Computed values

Calculations on a (100) slab of BaCu2GaS4 (space group I-42m) (12.7 Å film) with HSE06 yield a density of states within about 0.2 eV of the Fermi energy of 0.382 states/eV per atom. Calculations on a (110) slab of HfZrAuAg (space group P4mm) (9.8 Å film) with HSEsol yield a density of states within about 0.2 eV of the Fermi energy of 0.519 states/eV per atom. With r2SCAN+SOC, we obtain for the (110) surface of TiNb2CN2 (space group I4/mmm) (6.5 Å film) a density of states within about 0.2 eV of the Fermi energy of 0.440 states/eV per atom. Calculations on a (100) film of HfGe2 (about 8 Å thick, with Si for the outermost Ge) with r2SCAN yield a density of states within about 0.2 eV of the Fermi energy of 0.625 states/eV per atom.